PBEsol gives the neutral point defect V_O (site 2 of 4) in SnSiO4 (space group Pc) (24-atom cell, μi = μi(pure element)) a formation energy of 3.31 eV.
MACE-MPA-0 (machine-learned potential) predicts that a neutral K-on-Cs antisite in CsKH2F4 (space group I422) (under -1.5% of biaxial strain in the (001) plane, 32-atom cell, from the pure elements) has a formation energy of -0.35 eV.
PBE predicts that the neutral point defect V_Te (site 2 of 3) in a sheet of Bi4SeTe5 (20-atom cell, μi = μi(pure element)) (remark: doubtful: it includes the strain energy of another functional's geometry) has a formation energy of 1.20 eV.
PBE predicts that the neutral point defect V_Hf in HfZrGe2S2 (space group P4mm) (24-atom cell, μi = μi(pure element)) has a formation energy of 2.97 eV.
PET-OMat-S (machine-learned potential) predicts that the neutral point defect Ge_i in GeSn7 (space group P-43m) (32-site supercell, μ_Sn at the Sn-rich limit) has a formation energy of 1.42 eV.
PBE+D3 predicts that the neutral point defect P_As (next to 1 Al and 3 Ga) in GaAl4P3As2 (space group Cm) (30-atom cell, μi = μi(pure element)) (remark: doubtful: it includes the strain energy of another functional's geometry) has a formation energy of -0.28 eV.
rev-vdW-DF2 gives the neutral point defect V_Co in Ti3Co3Ge2Si (space group P3) (27-atom cell, μi = μi(pure element)) (remark: doubtful: it includes the strain energy of another functional's geometry) a formation energy of 1.63 eV.
PET-OMAD-S (machine-learned potential) predicts that a neutral Au-on-Cu antisite (next to 12 Cu) in AuCu3 (space group P-6m2) (36-atom cell, Au-rich) has a formation energy of -0.30 eV.
PET-MAD-S 1.6+D3(BJ) (machine-learned potential) gives the neutral point defect V_S in In2SeS (space group R3m) (28-atom cell, μi = μi(pure element)) a formation energy of 2.97 eV.
r2SCAN predicts that a neutral In-on-As antisite (site 2 of 2) in In4AlP3As2 (space group Cm) (30-atom cell, from the pure elements) (remark: doubtful: it includes the strain energy of another functional's geometry) has a formation energy of 2.53 eV.
SCAN predicts that the neutral point defect V_Mg in rock salt MgS (space group Fm-3m) (32-site supercell, μ_Mg at the Mg-rich limit) has a formation energy of 6.01 eV.
r2SCAN gives the neutral point defect V_N in HfNbCN (space group R3m) (28-atom cell, μi = μi(pure element)) (remark: doubtful) a formation energy of 2.73 eV.
PBEsol gives a neutral N vacancy (site 1 of 8) in InAl3N4 (space group P3m1) (48-atom cell, from the pure elements) a formation energy of 4.57 eV.
When Si (Fd-3m) is measured, the vacancy formation energy is 3.95 eV (single crystal, from unified metal diffusion and crystal growth defect data). PBE predicts that the neutral point defect V_Si in β-tin Si (space group I4_1/amd) (32-atom cell, μi = μi(pure element)) (remark: doubtful: it includes the strain energy of another functional's geometry) has a formation energy of 0.91 eV.
PW91 predicts that the neutral point defect V_Mg in Li11Mg intermetallic (space group P-6m2) (48-site supercell, μ_Li at the Li-rich limit) (remark: doubtful: it includes the strain energy of another functional's geometry) has a formation energy of 0.62 eV.
SevenNet-0+D3(BJ) (machine-learned potential) predicts that a neutral Li vacancy in Li2ZrF6 (space group P-31m) (27-atom cell, from the pure elements) has a formation energy of 6.42 eV.